We ran r²SCAN on Ta substituting for Ti in TiNb2 [I4/mmm] (1 in 9) and found that its substitution energy is -0.13 eV.
When a (101)-cut slab of MnFe2Al3 (t_film ≈ 8 Å, surface ∥ parent {310}_cubic) is calculated with GGA-PBEsol, the calculated E_g is 0.00 eV.
When a neutral Ag vacancy in NiAgCu6 [Pm] (32-atom cell, from the pure elements) is calculated with r²SCAN, the formation energy is 0.51 eV.
We ran MACE-MPA-0 (machine-learned potential) on Nb2SnO6 [C2/c] and found that its heat of formation is -2.47 eV/atom.
When the (001) CoTeO3 surface [Pnma, no. 62] (film thickness 10.5 Å) is calculated with HISS (remark: not the ground state), the CBM depth below vacuum is 2.26 eV.
We ran TM on a neutral Au vacancy (10-fold site) in Au5AgSb [P4/mmm] (28-atom cell) and found that its average DOS within approximately ±0.4 eV of the Fermi level is 0.370 states/eV per atom.
We ran PBEsol+DMFT on the point defect Si_Mg (site 2 of 2) in beta-MgMoO4 [C2/m, no. 12] (site fraction 1/4) and found that its highest long-lived on-site d-electron moment in the paramagnetic (PM) phase is 0.786 μ_B and its largest instantaneous d-shell moment m_inst is 1.642 μ_B.
When the (101) Ta4Pt5Zn surface [P4/mmm, no. 123] (film thickness 11.1 Å) is calculated with r²SCAN+SOC (remark: doubtful: it includes the strain energy of another functional's geometry), the surface energy γ is 2.64 J/m².
When the (311) L12 VCo3 surface (film thickness 6.3 Å) is calculated with GGA-PBEsol (remark: doubtful), the mean NN distance is 2.344 angstrom, the height difference between the highest and lowest nuclei in the film is 5.051 angstrom and the separation of the closest pair of atoms is 2.274 angstrom.
When a (10-10)-cut slab of Y3NiIn5 (thickness ≈ 13 Å, indices referred to the ordered cell, Cd substituted for the outermost In) is calculated with LDA, the calculated E_g is 0.00 eV.
We ran GGA-PBEsol on In5P3S3 [Pmm2] and found that its CBM effective mass is 0.12 m0.
When Ga3Al2P3Sb2 [R3m, no. 160] is calculated with HISS+SOC, the calculated E_g^dir is 0.453 eV.
We ran vdW-DF-C09 on the (10-11) KTaO3 surface [R-3, no. 148] (film thickness 13.6 Å) and found that its CBM depth below vacuum is 1.22 eV.
We ran r²SCAN+SOC on the (11-20) surface of V4AuSiC2 [P-6m2] (7.3 Å film) and found that its average DOS within approximately ±0.2 eV of the Fermi level is 0.773 states/eV per atom.
We ran HISS on the (10-10) Ta2PdAl3 surface [P63/mmc, no. 194] (film thickness 13.4 Å) and found that its work function φ is 4.32 eV.
When a (0001)-cut slab of Fe2Co3 (roughly 8 Å in thickness, a {111} face of the cubic parent, outermost cobalt substituted with manganese) is calculated with HSE, the calculated E_g is 0.00 eV.
When the (010) MgAgInSe3 surface [Cm, no. 8] (film thickness 6.4 Å) is calculated with GGA-PBEsol, the surface energy γ is 0.40 J/m².
We ran GGA-PBEsol on Na2PdNiO4 [P2/m, no. 10] and found that its heat of formation is -1.04 eV/atom.
When Cu2SiSeTe2 [Cmc21, no. 36] is calculated with MACE-MPA-0 (machine-learned potential), the G_Hill is 17.37 GPa, the Young's modulus (Voigt–Reuss–Hill average) is 46.45 GPa, the maximum phonon frequency at Γ (simulation cell) is 321.2 cm-1, the VRH Poisson's ratio is 0.337, the longitudinal sound velocity v_l (polycrystalline) is 3.603 km s⁻¹ and the v_t (polycrystal) is 1.786 km s⁻¹.
When the point defect Pd_i^0 in kotulskite (PdTe) [P63/mmc, no. 194] (Te-rich environment, 32 atoms per supercell) is calculated with optB88-vdW (remark: doubtful: it includes the strain energy of another functional's geometry), the formation energy is 1.60 eV.
When NbW3Mo2 [P4/mmm, no. 123] is calculated with r²SCAN+D3(BJ)+SOC, the average DOS within approximately ±0.4 eV of the Fermi level is 0.444 states/eV per atom.
When the point defect As_S in K2CuVS4 [Fddd, no. 70] (site fraction 1/16) is calculated with MS-PBEl, the total spin magnetic moment of the cell is 1 μ_B and the maximum local spin moment is 0.280 μ_B.
We ran r²SCAN+D3(BJ) on the point defect S_O (site 2 of 2) in Sr5CaO6 [C2/m, no. 12] (site fraction 1/24) and found that its substitution energy is 2.39 eV.
When the (001) BaSnF6 surface [Fm-3m, no. 225] (film thickness 13.6 Å) is calculated with LDA, the calculated E_g is 5.12 eV.